[LDA] rhombohedral Y4Ag2InGa(11-20) surface [R-3m, rhombohedral], 5.1 Å slab: vacuum work function = 3.7 eV
[PBEsol] HfPdGa2 [Pnma], (100) surface, 6.5 Å film (remark: doubtful): vacuum work function = 4.4 eV